DFT results

Within GGA-PBE, a (110) film of AuInSn2 (thickness ≈ 7 Å, indices referred to the ordered cell) (remark: doubtful) is found to have a N(E) within ~0.2 eV of E_F of 0.507 states/eV per atom.

Within GGA-PBEsol, the (100) surface plane of Li2Mg (Cmcm) (film thickness 9.8 Å) (remark: doubtful: it includes the strain energy of another functional's geometry) is found to have a surface energy γ of 0.6 J m⁻².

Within r2SCAN+rVV10, a neutral vacancy on the Zr sublattice (VZr) in Ni3Sn-type ZrNi3 (24-atom supercell) is found to have a N(E) within ~0.4 eV of E_F of 1.093 states/eV per atom.

Within DFT-LDA, Cu substituting for Au in Nb3Au (Pm-3n) (1 in 8) is found to have a N(E) within ~0.4 eV of E_F of 1.154 states/eV per atom.